Calculated properties

1. SrInAlTe4 (P4/nbm), electrons: HSE06 with spin–orbit coupling Seebeck coefficient at 900 K (doping 1e+18 per cm³) -492 μV/K, Seebeck coefficient at 900 K (doping 1e+19 per cm³) -300 μV/K, Seebeck coefficient at 900 K (doping 1e+20 per cm³) -148 μV/K
2. lithium aluminum boride (LiAlB14) (#74), holes: r2SCAN with spin–orbit coupling Seebeck coefficient at 900 K (doping 1e+18 per cm³) 710 μV/K, Seebeck coefficient at 900 K (doping 1e+19 per cm³) 513 μV/K, Seebeck coefficient at 900 K (doping 1e+20 per cm³) 320 μV/K, Seebeck coefficient at 900 K (doping 1e+21 per cm³) 146 μV/K
3. Li4Sr3Si2N6 (#12), electrons: r2SCAN with spin–orbit coupling Seebeck coefficient at 900 K (doping 1e+18 per cm³) -648 μV/K, Seebeck coefficient at 900 K (doping 1e+19 per cm³) -450 μV/K, Seebeck coefficient at 900 K (doping 1e+20 per cm³) -255 μV/K, Seebeck coefficient at 900 K (doping 1e+21 per cm³) -91 μV/K
4. calcium yttrium telluride (CaY2Te4) (#10), electrons: r2SCAN with spin–orbit coupling (remark: The undoped crystal's own electrons and holes change the coefficient by 10 μV/K or more up to 10¹⁹ per cm³ at 900 K, and the second set's often at heavier doping and lower temperature too. Those values hang on the gap, and on giving electrons and holes the same relaxation time. r2SCAN usually makes a gap too narrow. HSE06 gives these bands a gap of 0.90 eV) Seebeck coefficient at 900 K (doping 1e+18 per cm³) -278 μV/K, Seebeck coefficient at 900 K (doping 1e+19 per cm³) -408 μV/K, Seebeck coefficient at 900 K (doping 1e+20 per cm³) -236 μV/K, Seebeck coefficient at 900 K (doping 1e+21 per cm³) -91 μV/K